Computed values

compound & space group & case & method & result & experimental value \\
\hline
Cs$_3$Co$_2$Fe$_3$O$_{10}$ & P2$_1$2$_1$2 & - & r2SCAN+U & theoretical density 3.74 g/cm3; signed distance to the hull of all other phases (positive above) 45 meV/atom & - \\
orthorhombic germanium monosulfide & - & - & r2SCAN+rVV10 & E$_{form}$ -0.27 eV per atom & formation enthalpy -69 kJ/mol (298 K) \\
FeCrVO7 & R3 & element: Fe & PBEsol+U+V (U and V by linear response) & fundamental gap from Hubbard-corrected PBEsol (PBEsol+U+V) 2.99 eV & - \\
AgCd$_2$GaTe$_4$ & I$\bar{4}$2m & - & hybrid DFT (HSE06) & calculated direct gap E$_g$^dir 1.35 eV & - \\
Li2CuN & C2/m & - & hybrid DFT (HSE06) & magnetic moment per atom 0.00 μB/atom & - \\
RbAuBr$_3$ & C2/m & - & DFT (r2SCAN) & theoretical density 5.07 g/cm3; signed distance to the hull of all other phases (positive above) -9 meV/atom; cohesive energy E$_c$ 2.62 eV per atom & - \\
gold monochloride & Cmme & - & r2SCAN+rVV10 & theoretical density 7.91 g/cm3; signed distance to the hull of all other phases (positive above) 23 meV/atom; cohesive energy E$_c$ 2.86 eV per atom & AuCl (I41/amd): cohesive energy 526 kJ/mol (heats of formation); AuCl (orthorhombic): density 7.6 g/cm³ (298 K) \\
elpasolite Rb$_2$KScF$_6$ & - & - & DFT (r2SCAN) & E$_{form}$ -3.57 eV per atom & - \\
BiBO & C2 & - & r2SCAN+rVV10 & calculated direct gap E$_g$^dir 4.75 eV & - \\
litharge (lead monoxide) & - & - & DD-RSH-CAM with spin-orbit coupling & calculated bandgap difference (lowest direct − fundamental, DD-RSH-CAM) 1.60 eV & - \\
EuPd$_2$Si$_2$ & I4/mmm & - & DFT (r2SCAN) & bulk modulus K 115 GPa & - \\
CaHf2SnO6 & Pmn21 & - & DFT-PBE & theoretical density 7.48 g/cm3; signed distance to the hull of all other phases (positive above) 69 meV/atom; cohesive energy E$_c$ 6.56 eV per atom & - \\
K$_2$BaO$_2$ & P$\bar{3}$m1 & - & r2SCAN+rVV10 & magnetic moment per atom 0.00 μB/atom & - \\
Ba3UO6 & R-3 & - & hybrid DFT (HSE06) & calculated direct gap E$_g$^dir 4.14 eV & - \\
AlSbO$_3$ & P$\bar{3}$1m & - & DFT-PBE & magnetic moment per atom 0.00 μB/atom & - \\
LiGeCl$_3$ & R3c & - & rev-vdW-DF2 & magnetic moment per atom 0.00 μB/atom & - \\
LaCo$_2$Sb$_2$ & P4/nmm & - & DFT-PBE & magnetic moment per atom 0.15 μB/atom & - \\
ErTmAu2 & Fm-3m & - & DFT-PBE & theoretical density 13.44 g/cm3; signed distance to the hull of all other phases (positive above) 18 meV/atom; total DOS at the Fermi energy 0.51 per eV per atom & - \\
Li3B2O4F & P-1 & - & DFT (r2SCAN) & volume 9.4 Å^3/atom & - \\
CuNiO$_2$ & I4$_1$/amd & - & DFT (r2SCAN) & magnetic moment per atom 0.00 μB/atom & - \\
Fe$_2$(NH$_3$)$_2$O$_3$ & R32 & - & DFT (r2SCAN) & volume 9.7 Å^3/atom & - \\
Be$_3$Cr$_2$F$_{12}$ & R$\bar{3}$ & - & r2SCAN+U+rVV10 & volume 10.0 Å^3/atom & - \\
PICl6 & P1 & - & PBE+D3 & magnetic moment per atom 0.00 μB/atom & - \\
LiZrCu$_2$P$_2$ & P$\bar{3}$m1 & spin polarization neglected & DFT (r2SCAN) & E$_{form}$ -0.73 eV per atom & - \\
Ca$_5$Mg & P$\bar{6}$2m & - & DFT (r2SCAN) & volume 39.0 Å^3/atom & - \\
SrSe$_{15}$O$_{31}$ & Pm & - & r2SCAN+rVV10 & magnetic moment per atom 0.00 μB/atom & - \\
K2B11C & P4mm & - & DFT (r2SCAN) & theoretical density 2.40 g/cm3; signed distance to the hull of all other phases (positive above) -1 meV/atom; cohesive energy E$_c$ 5.67 eV per atom; total DOS at the Fermi energy 0.13 per eV per atom & - \\
cesium strontium fluoride & P4/mbm & - & DFT (r2SCAN) & magnetic moment per atom 0.00 μB/atom & - \\
Rb$_4$Ru$_3$Cl$_{12}$ & R$\bar{3}$m & - & r2SCAN+rVV10 & volume 25.1 Å^3/atom & - \\
Mg$_2$BeP$_2$ & P2$_1$/c & - & HSEsol & magnetic moment per atom 0.00 μB/atom & - \\
LuB$_3$O$_6$ & R3 & - & DFT-PBE & calculated E$_g$ 5.25 eV & - \\
YUS$_2$ & R$\bar{3}$m & - & DFT (r2SCAN) & max. atomic moment 2.44 μ_B; J$_s$ 0.40 T; spin polarization ratio at the Fermi energy (absolute value) 24 %; energy advantage of parallel spin alignment over the best alternative arrangement 9 meV per magnetic atom & - \\